First-principles data

| Formula | System | Method | Remark | C_Q(¹⁷O) [MHz] | η (EFG) |
|---|---|---|---|---|---|
| amorphous InGaZnO4 of low density (4.75 g/cm³) | O atom (neighbours Ga at 1.83 Å (which has 4 O), Ga at 1.87 Å (4 O), Zn at 2.02 Å (4 O); 2.53 Å from the defect) at an O vacancy holding one H (charge -1; as H on metal; the missing O was bonded to 2 In and 1 Zn; nearest metals In at 2.1 Å, In at 2.1 Å, Zn at 2.2 Å, Zn at 2.7 Å and Zn at 3.6 Å) | HSE06 on r2SCAN geometries | such values missed their lab check; a learned potential made the glass; metals trap two of the electrons, and in HSE06 such forms are almost never as stable as charge +1 | 4.63 | 0.58 |